{"formula": "amorphous SiO2 with 4.1 OH per 100 Å² of surface", "case": "reaction W(CO)6 → W(CO)5* + CO at a full inhibitor layer of (dimethylamino)trimethylsilane (bound by SiMe3(NMe2) + H* → SiC3H9* + C2H7N; 2.8 per nm²), 1.45 nm² cell, gas at 10 Pa", "xc": "transition-state theory on optB88-vdW//r2SCAN+rVV10", "remark": "not checked against measurements; an unconfirmed saddle; one patch of a glass that a learned potential made; the slab has a lower form; with estimated vibrations", "log10 of the site-normalised net rate (s⁻¹) at 150 °C, parallel reactions not considered": -17.8, "log10 of the site-normalised net rate (s⁻¹) at 250 °C, parallel reactions not considered": -14.5, "log10 of the site-normalised net rate (s⁻¹) at 350 °C, parallel reactions not considered": -12.3}